crystal; system; functional; remark; ΔE_pot(t = 16.3 fs) [eV]; ΔE_pot(t = 31.3 fs) [eV]; ΔE_pot(t = 50.8 fs) [eV]; ΔE_pot(t = 71.8 fs) [eV]; ΔE_pot(t = 98.8 fs) [eV]; ΔE_pot(t = 128.8 fs) [eV]
hydroxylated monoclinic HfO2(001), with 7.6 bridging OH per nm², then modified (OH replaced by Br: 5.7 per nm²); recoil ejection of HfBr from the surface, one trajectory at a recoil energy of 15.82 eV, collective outward-normal kick to HfBr including bridging ligands, 4 Hf-O, 1 Hf-Br and 1 Br-Hf surface bonds, Hf 2.67 Å below the highest atom, 1.06 nm² cell, 0 K; r2SCAN molecular dynamics; may be off, as the trajectory didn't conserve energy well; 1.70; 3.69; 5.51; 7.43; 9.50; 10.75